Si2H6_ads → 2 SiH3_ads on Ir(111) (initial acac coverage 3.1 nm⁻²), 1.61 nm² cell, acac: acetylacetonate | harmonic transition-state theory on optB88-vdW//rev-vdW-DF2 (remark: the same calculation in rev-vdW-DF2 missed its lab check on clean surfaces' barriers; the layer has a lower arrangement that the search missed; the layer rearranges into a higher form than its reference, and a lower one may exist; the search may have missed a lower arrangement of the layer; the path may rise further; any barrier to entering the layer is left out; only an estimate, as no saddle converged) | log₁₀ of the reaction probability per gas-surface collision at 300 °C, without blocking by the layer: -6.6
α-cristobalite SiO2(101) at a hydroxyl coverage of 4.9 nm⁻² (one OH per silanol Si), reaction Y-O-H* + TiCl4 → Y-O-TiCl3* + HCl (next cycle's ligand exchange; following O-H* + YCp3 → O-Y(C5H5)2* + CpH and then O-Y(C5H5)2* + H2O → O-Y(C5H5)(OH)* + CpH and then O-Y(C5H5)(OH)* + H2O → O-Y(OH)2* + CpH; the grafted Y is bonded to three O and one OH of the surface), 1.63 nm² supercell | transition-state theory on RPBE//r²SCAN+rVV10 (remark: r2SCAN+rVV10 missed its lab check on barriers; a surface group had already gained or lost an atom, unlike in the equation; the starting fragment isn't quite the equation's) | log10(kf/s⁻¹) at 100 °C starting from the adsorbed pre-reaction complex: 7.2 | log10(kf/s⁻¹) at 200 °C starting from the adsorbed pre-reaction complex: 8.4 | log10(kf/s⁻¹) at 300 °C starting from the adsorbed pre-reaction complex: 9.2 | log10(kf/s⁻¹) at 400 °C starting from the adsorbed pre-reaction complex: 9.8
w-AlN, calcium–zinc complex (Ca_Al–Zn_Al), charge -1, spin 1/2, about Cs symmetry, nucleus: Al with 4 N at 1.87 to 1.90 Å, 4.5 Å from the atom with the most spin, mean of 2 alike | DD-PBE0 on HSE06 geometries | e²qQ/h of ²⁷Al: 2.46 MHz | Voronoi spin population of the atom: 0.004 electrons
Sn(NMe2)4 adsorbed on aminated monoclinic HfO2(001), with 3.8 bridging NH2 and 3.8 bridging OH per nm², coverage 0.95 × 10¹⁴ cm⁻², molecular state | r²SCAN+rVV10 (remark: the surface is metastable, as it has a lower form; at best metastable, as a reacted form is lower in r2SCAN+rVV10) | Bader charge on the adsorbate (net, positive for electron loss): -0.03 e | VL shift upon adsorption: 0.07 eV